Simulation summary

MS-PBEl run on potassium lead zirconium telluride K2PbZrTe4 (space group #10), substitutional Lu on the Zr site, 1 in every 4 substituted (remark: doubtful: it includes the strain energy of another functional's geometry) finished: energy of substitution = -0.69 eV
GGA-PBEsol run on Hf5In2 intermetallic (space group #2), substitutional Pb on the In site, 1 in every 8 substituted finished: energy of substitution = 0.31 eV
GGA-PBEsol run on pyrite-type SiN2, substitutional Ru on the Si site, 1 in every 16 substituted finished: energy of substitution = 5.41 eV
r2SCAN+rVV10 run on thallium indium iodide TlIn4I5 (space group #12), substitutional Pb on the In site (site 2 of 2), 1 in every 12 substituted (remark: doubtful) finished: energy of substitution = 0.92 eV
r²SCAN run on anti-Ruddlesden–Popper Ca4Bi2O, substitutional Cl on the O site, 1 in every 5 substituted (remark: doubtful) finished: energy of substitution = 3.58 eV
GGA-PBEsol run on strontium scandium zirconium oxide Sr2ScZrO6 (space group #12), substitutional N on the O site (3-fold site), 1 in every 18 substituted finished: energy of substitution = 4.93 eV
HSE run on Ag3VS3Se (space group #160), substitutional Cd on the Ag site, 1 in every 12 substituted finished: energy of substitution = -0.83 eV
SOGGA run on In2Al4N5As (space group P3m1), Ga substituting for In (site 1 of 2), 1 in 6 finished: energy of substitution = -1.43 eV